TASK predicts that interstitial H near the interface of HfO2/SiO2 on Si(001) (4.8 Å into the amorphous HfO2 from interface 2, the first interface of SiO2 with HfO2, bonded to 1 O at charge +1, bonded to 3 Hf at charge -1) (remark: one site in one model; shallow levels aren't counted) has a stable charge across the gap of Si of -1 e. HISS predicts that a Si dangling bond (backed by three Si, a centre of the Pb family) with added F near the interface of (001) silicon with a Si₂N₂O overlayer (depth in Si = 0.9 Å, relative to interface 1) (remark: one site in one model; shallow levels aren't counted; a lower structure may be missing) has a stable charge across the gap of Si of 0.00 e. TASK predicts that In on Si's site with added H near the interface of HfO2 on Si(001) (3.0 Å into the Si from interface 1, the upper (001) face of Si against HfO2) (remark: one site in one model; shallow levels aren't counted; its depth differs with its charge) has a stable charge across the gap of Si of 1 e. TASK gives a regular Si-Si bond plus S near the SiO₂-on-Si(001) interface (0.2 Å from interface 2 on the amorphous SiO₂ side) (remark: one site in one model; shallow levels aren't counted; includes a wider rearrangement of the stack) a stable charge across the gap of Si of 0.00 e.